DFT results

monoclinic Mo4 S6 Se1 Te1 (space group Pm, no. 6), Br$_{S}$ (site 5 of 6), 1/12 substitution | PBE+D3(BJ) | ΔE$_{sub}$: 1.41 eV
hollandite KIr$_4$O$_8$ (space group I4/m, no. 87), F$_{O}$ (site 2 of 2), 12.5% F doping | PW91 | density of states within about 0.4 eV of the Fermi energy: 0.453 states/eV per atom
monoclinic hafnium zirconium titanium nitride HfZr$_2$Ti$_2$N$_5$ (space group C2/m, no. 12), Ta$_{Zr}$, 25% Ta doping | DFT (PBE) | a-axis lattice constant: 9.917 Å | b-axis length: 4.448 Å | cell length c: 7.018 Å | average distance from the impurity site to the 6 nearest atoms: 2.208 Å | atomic volume change ΔΩ/Ω$_0$: -1.385 %
rhombohedral Al2 As3 In2 Sb1 (space group R3m, no. 160), Ga$_{Al}$ (next to 1 As and 3 Sb), 1/8 substitution | DFT (PBEsol) | computed ε(lowest unoccupied) − ε(highest occupied): 0.095 eV
trigonal C2 Ge1 Si3 (space group P3m1, no. 156), (11$\bar{2}$0)-oriented surface, thickness t = 8.1 Å | DFT (PBEsol) | surface energy per unit area: 0.94 J m-2
rhombohedral indium aluminum sulfide InAlS$_3$ (space group R3c, no. 161), P$_{S}$, 1/18 substitution | PBE+D3(BJ) (remark: doubtful: the moment doesn't fit the electron count, so bands are partly filled on this k-mesh) | total spin moment m$_s$ of the cell: 0.876 μB | highest spin moment of any atom: 0.545 μB
SnGe3Si2N8 (space group Imm2), B substituting for Si, 1 in 4 | PBE+D3(BJ) | total spin moment m$_s$ of the cell: 1 μB | highest spin moment of any atom: 0.400 μB
MgZnSe2 (space group R3m) | DFT (PBEsol) | computed bandgap energy: 1.70 eV
monoclinic Ge2 N8 Si3 Zr1 (space group C2/m, no. 12) | MACE-MPA-0 (machine-learned potential) (remark: doubtful: the cell and its end members may not have kept one structure) | ΔE$_{mix}$ vs. R$\bar{3}$m Ge$_3$Si$_3$N$_8$ and R$\bar{3}$m Zr$_3$Si$_3$N$_8$: 121.0 meV atom⁻¹
NiAs-type MgTe (space group P6$_3$/mmc, no. 194) | PBE+D4 | enthalpy of formation: -0.89 eV/atom [experiment: MgTe (phase not stated): formation enthalpy = -50 kcal/mol (298 K)]
cubic intermetallic NiCu$_2$ (space group Fm$\bar{3}$m, no. 225), (111)-oriented surface, thickness t = 9.5 Å | MEAM (force field) | surface energy per unit area: 0.94 J m-2
YSc2In2N5 (space group C2/m) | SevenNet-l3i5+D3(BJ) (machine-learned potential) | frequency of the lowest Γ-point optical mode (negative values denote imaginary frequencies): 119.4 cm^-1
monoclinic Ge1 O8 Si3 (space group C2, no. 5), V$_{Si}^{×}$ (site 1 of 2), 24-atom cell, μ$_i$ = μ$_i$(pure element) | DFT (PBEsol) | defect formation energy: 15.96 eV
cubic zinc cadmium nickel oxide ZnCdNi$_4$O$_8$ (space group F$\bar{4}$3m, no. 216) | DFT-LDA | volume: 9.9 Å³/atom
Heusler TiRu$_2$Al, Si$_{Al}$, 1/8 substitution | r2SCAN meta-GGA (remark: doubtful) | density of states within about 0.4 eV of the Fermi energy: 0.652 states/eV per atom
orthorhombic Ca3 Ge1 O1 (space group Imma, no. 74), V$_{Ca}^{×}$ (11-fold site), simulation box of 30 atoms | r2SCAN meta-GGA | maximum host-atom displacement: 0.407 Å
rhombohedral magnesium zinc oxide Mg$_4$ZnO$_5$ (space group R$\bar{3}$m, no. 166), V$_{O}^{×}$ (site 3 of 3), simulation box of 40 atoms | DFT (PBEsol) | mean outward NN displacement Δr around the defect: -0.040 Å | maximum host-atom displacement: 0.127 Å
trigonal C2 Si3 Sn1 (space group P3m1, no. 156), (11$\bar{2}$0)-oriented surface, thickness t = 3.5 Å | SevenNet-0 (machine-learned potential) | surface energy per unit area: 0.37 J m-2
Y2CaSe4 (space group Fd-3m) | DFT (PBE) | enthalpy of formation: -1.90 eV/atom
monoclinic Bi1 Sb1 Te3 (space group P2/m, no. 10), 2D sheet, thickness of 2 layers | HSE06@PBE | E$_{vac}$ − E$_{CBM}$: 4.17 eV
orthorhombic intermetallic VPdNi (space group Imm2, no. 44), (110)-oriented surface, thickness t = 4.3 Å | DFT (PBEsol) | density of states within about 0.2 eV of the Fermi energy: 0.981 states/eV per atom
trigonal Hf1 Se1 Te1 (space group P3m1, no. 156) | rev-vdW-DF2 | density of states within about 0.2 eV of the Fermi energy: 0.211 states/eV per atom
monoclinic scandium gallium oxide ScGaO$_3$ (space group C2/m, no. 12), (100)-oriented surface, thickness t = 12.7 Å | DFT (PBE) | IP: 6.49 eV
quaternary Heusler VFeCoAl, Co$_{Fe}^{×}$, 32-atom cell, μ$_i$ = μ$_i$(pure element) | r2SCAN meta-GGA | defect formation energy: -0.53 eV